Calculated properties

PBE0-D3(BJ)//ωB97X-D3(BJ) predicts that the gas-phase ion-pair formation e⁻ + ZrCp → Zr⁺ + Cp⁻ + e⁻ (remark: not checked against measurements; a ground state's spin is unsure; an atom's spin-orbit lowering may be too small) has a thermochemical threshold energy at 0 K of 9.03 eV. ωB97M-V//ωB97X-D3(BJ) predicts that the gas-phase electron-impact dissociative ionization B(AsH3) + e⁻ → AsH3⁺ + B + 2e⁻ (remark: not checked against measurements) has a thermochemical threshold energy at 0 K of 9.90 eV. CCSD(T)//ωB97X-D3(BJ) predicts that the I-loss channel forming POI⁻ in DEA to gaseous POI2 (remark: not checked against measurements) has a thermochemical threshold energy at 0 K of -1.22 eV. ωB97M-V//ωB97X-D3(BJ) predicts that the gas-phase ion-pair formation e⁻ + BF3(OMe2) → BF3⁻ + Me2O⁺ + e⁻ (remark: not checked against measurements) has a thermochemical threshold energy at 0 K of 10.92 eV. PBE0-D3(BJ)//ωB97X-D3(BJ) predicts that the gas-phase dissociative electron attachment e⁻ + MoCl4(NMe2) → MoCl3(NMe2) + Cl⁻ (remark: not checked against measurements) has a thermochemical threshold energy at 0 K of -1.19 eV. r²SCAN-D4//ωB97X-D3(BJ) gives the gas-phase ion-pair formation e⁻ + ReO2Cl2 → ReOCl2⁺ + O⁻ + e⁻ (remark: not checked against measurements; a ground state's spin is unsure) a thermochemical threshold energy at 0 K of 13.41 eV. ωB97M-V//ωB97X-D3(BJ) predicts that the gas-phase dissociative ionization e⁻ + SnMe(NH2)2 → Sn(NH2)2⁺ + CH3 + 2 e⁻ (remark: not checked against measurements) has a thermochemical threshold energy at 0 K of 9.35 eV. PBE0-D3(BJ)//ωB97X-D3(BJ) predicts that the gas-phase dissociative electron attachment e⁻ + Sn(hmds)2 → Sn(hmds)⁻ + hmds (hmds: bis(trimethylsilyl)amido) (remark: not checked against measurements) has a thermochemical threshold energy at 0 K of 2.14 eV. B2GP-PLYP-D3(BJ)//ωB97X-D3(BJ) predicts that the gas-phase dissociative electron attachment e⁻ + SnCl(OMe) → Sn(OMe)⁻ + Cl (remark: not checked against measurements) has a thermochemical threshold energy at 0 K of 3.29 eV. CCSD(T)//ωB97X-D3(BJ) predicts that the gas-phase dissociative electron attachment e⁻ + c-C6H12 → C6H11 (SMILES [CH]1CCCCC1) + H⁻ (parent molecule: cyclohexane) (remark: not checked against measurements) has a thermochemical threshold energy at 0 K of 3.47 eV. B2GP-PLYP-D3(BJ)//ωB97X-D3(BJ) predicts that the EI fragmentation BH2(OH2) + e⁻ → [H2O]⁺ + BH2 + 2e⁻ (gas phase) (remark: not checked against measurements; the neutral has a lower form) has a thermochemical threshold energy at 0 K of 12.98 eV. B2GP-PLYP-D3(BJ)//ωB97X-D3(BJ) predicts that the gas-phase dissociative ionization e⁻ + InMe2(NiPr2) → InMe2 + NiPr2⁺ (rearranged) + 2 e⁻ (remark: not checked against measurements) has a thermochemical threshold energy at 0 K of 7.78 eV. CCSD(T)//ωB97X-D3(BJ) predicts that ion-pair production in the gas phase (e + C2Cl4 → CCl2CCl⁺ + Cl⁻ + e) (parent molecule: tetrachloroethylene) (remark: not checked against measurements) has a thermochemical threshold energy at 0 K of 9.10 eV. PBE0-D3(BJ)//ωB97X-D3(BJ) gives ion-pair production in the gas phase (e + RhOBr → RhO⁺ + Br⁻ + e) (remark: not checked against measurements) a thermochemical threshold energy at 0 K of 8.29 eV. ωB97M-V//ωB97X-D3(BJ) predicts that electron-impact cracking of AsFCl gas to AsCl⁺ + F + 2e⁻ (remark: not checked against measurements) has a thermochemical threshold energy at 0 K of 13.25 eV. ωB97M-V//ωB97X-D3(BJ) predicts that the gas-phase electron-impact dissociative ionization AsOCl3 + e⁻ → Cl⁺ + AsOCl2 + 2e⁻ (remark: not checked against measurements) has a thermochemical threshold energy at 0 K of 15.80 eV. CCSD(T)//ωB97X-D3(BJ) predicts that e + NS → N+ + S- + e (ion-pair production, gas phase) (remark: not checked against measurements) has a thermochemical threshold energy at 0 K of 17.18 eV. CCSD(T)//ωB97X-D3(BJ) predicts that the gas-phase dissociative electron attachment e⁻ + AlMe(NHMe) → AlMe + NHMe⁻ (remark: not checked against measurements) has a thermochemical threshold energy at 0 K of 2.22 eV. ωB97M-V//ωB97X-D3(BJ) predicts that Ga–H bond scission on electron attachment to gas-phase GaH giving Ga⁻ and neutral H (remark: not checked against measurements; an atom's spin-orbit lowering may be too small) has a thermochemical threshold energy at 0 K of 2.62 eV. r²SCAN-D4//ωB97X-D3(BJ) predicts that the gas-phase dissociative electron attachment e⁻ + TaCl4(NHtBu) → TaCl4⁻ + NHtBu (remark: not checked against measurements; a ground state's spin is unsure) has a thermochemical threshold energy at 0 K of 1.67 eV. r²SCAN-D4//ωB97X-D3(BJ) gives the gas-phase dissociative ionization e⁻ + TiCpH3 → TiCpH2 + H⁺ + 2 e⁻ (remark: not checked against measurements) a thermochemical threshold energy at 0 K of 16.09 eV. ωB97M-V//ωB97X-D3(BJ) gives the gas-phase dissociative electron attachment e⁻ + Ge(vinyl) → Ge + C2H3⁻ (remark: not checked against measurements; an atom's spin-orbit lowering may be too small) a thermochemical threshold energy at 0 K of 2.31 eV. CCSD(T)//ωB97X-D3(BJ) gives the gas-phase dissociative electron attachment e⁻ + AlH(NMe3) → AlH⁻ + NMe3 (remark: not checked against measurements) a thermochemical threshold energy at 0 K of 0.55 eV. PBE0-D3(BJ)//ωB97X-D3(BJ) gives ion-pair production in the gas phase (e + SeHCl → SeCl⁺ + H⁻ + e) (remark: not checked against measurements) a thermochemical threshold energy at 0 K of 11.61 eV.